1. amorphous Al2O3 with a Tc3Ti overlayer: r2SCAN with HSE06 band edges (remark: a learned potential made the glass; doubtful) hole barrier 4.21 eV
2. Pm-3m LaB6(111) on P-4m2 AlInAs2(100) [zincblende (110)]: r2SCAN+rVV10 with HSE06 band edges (remark: this method failed a lab check: a barrier's change between two metals on one substrate) electron barrier 0.657 eV, hole barrier 0.741 eV
3. 1L-YOI/1L-PdS2: r2SCAN+rVV10 binding energy 12.5 meV/Å², spacing 3.49 Å, interface dipole -0.0849 eV
4. Rb2TeCl6(100) [Fm-3m] covered by NbN(100) [Fm-3m]: r2SCAN+rVV10 (remark: this method failed a lab check: work of separation) work of separation 0.401 J/m²
5. P63mc CdS(11-20) on I41/a NbO2(101): r2SCAN+rVV10 work of separation 0.747 J/m², shortest distance across 2.25 Å, interface dipole 0.501 eV
6. P42/mnm MgF2(110) on P42/mnm SnO2(101), fit 4: r2SCAN+rVV10 work of separation 1.46 J/m², shortest distance across 1.96 Å, interface dipole -0.152 eV
7. F-43m BAs(110) on Pnma LaScO3(001): r2SCAN+rVV10 work of separation 1.98 J/m², shortest distance across 1.45 Å, interface dipole 2.17 eV
8. Rb2O(110) [Fm-3m] covered by CdAs2O6(10-12) [P-31m], coincidence cell 4: r2SCAN+rVV10 with HSE06 band edges valence offset (film less substrate) -2.96 eV, conduction offset (film less substrate) -1.48 eV
9. TaSi2(10-10) [P6422] covered by HfH2(112) [I4/mmm]: r2SCAN+rVV10 work of separation 3.59 J/m², shortest distance across 1.93 Å, contact potential -0.488 eV
10. AlN/In0.0625Al0.9375N on GaN(0001): HSE06 with spin–orbit coupling (remark: this method failed a lab check: barrier for holes) hole barrier from the first layer into the second 0.0409 eV
11. amorphous Hf0.7Mg0.3O1.7 on GaN: r2SCAN with hybrid band edges (remark: a learned potential made the glass; this method failed a lab check: barrier for electrons) electron barrier 1.87 eV
12. Ta2C(0001) [P-3m1] on a Zn2SnO4(101) [Imma] [spinel (111)] substrate: r2SCAN+rVV10 with HSE06 band edges (remark: this method failed a lab check: a barrier's change between two metals on one substrate) electron barrier -0.484 eV, hole barrier 3.30 eV
13. MoSSe on MoTeS: r2SCAN+rVV10 with HSE06 band edges (remark: this method failed a lab check: barrier for holes) hole barrier from the lower sheet into the upper -0.590 eV
14. P42/mnm GeO2(100) on R-3m Sb2Te2Se(0001): r2SCAN+rVV10 with HSE06 band edges valence offset (film less substrate) -4.00 eV, conduction offset (film less substrate) -0.455 eV
15. ZnTe(110) [F-43m] covered by Zr5Te6(10-11) [P-3m1]: r2SCAN+rVV10 shortest distance across 2.60 Å, interface dipole 0.0368 eV
16. Ta(110) [Im-3m] on a LaLuO3(100) [Pnma] substrate: r2SCAN+rVV10 with HSE06 band edges (remark: this method failed a lab check: a barrier's change between two metals on one substrate) electron barrier 1.91 eV, hole barrier 4.65 eV
17. I4/mcm Fe2B(001) on Fd-3m C(100): r2SCAN+rVV10 shortest distance across 1.59 Å, interface dipole 0.205 eV
18. BaTiO3(100) [Amm2] covered by CaF2(111) [Fm-3m], coincidence cell 3: r2SCAN+rVV10 work of separation 0.834 J/m², shortest distance across 2.00 Å, interface dipole -0.0563 eV
19. Ba3Be on amorphous HfO2: r²SCAN (remark: a learned potential made the glass; this method failed a lab check: effective work function on HfO₂) effective work function 3.32 eV
20. Fm-3m Na2Se(111) on P63/mmc WSe2(0001): r2SCAN+rVV10 work of separation 0.265 J/m², shortest distance across 3.00 Å, interface dipole -0.386 eV
21. I41/amd YSi2(001) on F-43m ZnTe(100): r2SCAN+rVV10 with HSE06 band edges (remark: this method failed a lab check: a barrier's change between two metals on one substrate) electron barrier 1.56 eV, hole barrier 0.474 eV
22. Ti5CN4 (space group R-3m, rhombohedral), partner: Ni(111): a learned potential, on a structure that it relaxed and DFT didn't work of adhesion to Ni(111) by a learned potential, on a structure that it relaxed and DFT didn't 2.71 J/m², wetting ratio with Ni(111) by a learned potential, on a structure that it relaxed and DFT didn't 0.57, energy of the interface with Ni(111) by a learned potential, on a structure that it relaxed and DFT didn't 1.56 J/m²
23. amorphous Al2O3 with a La3Ti overlayer: r2SCAN with HSE06 band edges (remark: a learned potential made the glass; doubtful) hole barrier 4.95 eV
24. R-3m B6P(0001) on P63/mmc WSe2(0001): r2SCAN+rVV10 with HSE06 band edges valence offset (film less substrate) -1.26 eV, conduction offset (film less substrate) 0.531 eV